With PET-MAD-S 1.6 (machine-learned potential), we obtain for dicobalt carbide (space group Pnnm, orthorhombic) ([001], [010] shear strain component = +3%) a strain energy of 2.418 meV/atom and a shear stress σ$_{s}$ of 2.907 GPa.
Calculations on Ge5Si3 (space group Cm) (-3% uniaxial strain along [010]) with GFN1-xTB (tight binding) yield a strain energy of 7.440 meV/atom and an axial stress under uniaxial loading (tensile positive) of -3.351 GPa.
Calculations on CdZn3S2Se2 (space group P3m1) (+2.4% uniaxial strain along [1-100]) with SevenNet-0+D3(BJ) (machine-learned potential) yield a strain energy of 2.270 meV/atom and an axial stress under uniaxial loading (tensile positive) of 1.357 GPa.
With PET-MAD-S 1.6 (machine-learned potential), we obtain for monoclinic zirconium(IV) oxide (space group P2$_{1}$/c, monoclinic) ((100) biaxial strain, ε$_{∥}$ = +1.6%, ε$_{⊥}$ = 0) a strain energy of 8.457 meV/atom and a half-trace of the in-plane stress tensor (compression negative) of 6.938 GPa.
With PET-OMAD-S (machine-learned potential), we obtain for Sn$_{2}$Ni$_{3}$PdSi$_{2}$ (space group Pm, monoclinic) (ε$_{biax}$ = -1.5% in the (001) plane) a strain energy of 3.425 meV/atom and a half-trace of the in-plane stress tensor (compression negative) of -2.445 GPa.
With PET-MAD-S 1.6 (machine-learned potential), we obtain for In4Sb3I3 (space group P2/m) (-2.25% biaxial strain in the (001) plane) a strain energy of 5.389 meV/atom and a half-trace of the in-plane stress tensor (compression negative) of -1.130 GPa.
Calculations on Si$_{3}$Ge$_{2}$C$_{3}$ (space group Cmm2, orthorhombic) (ε$_{biax}$ = -0.75% in the (001) plane) with PET-MAD-S 1.6 (machine-learned potential) yield a strain energy of 1.291 meV/atom and a half-trace of the in-plane stress tensor (compression negative) of -2.124 GPa.
Calculations on Sn$_{2}$AuCu$_{3}$Ag$_{2}$ (space group Pm, monoclinic) (ε$_{biax}$ = -0.5% in the (001) plane) with CHGNet 0.3.0 (machine-learned potential) (remark: doubtful: it relaxed to a cell whose proportions differ from the given one's by over 8%) yield a strain energy of 0.195 meV/atom and a half-trace of the in-plane stress tensor (compression negative) of -0.315 GPa.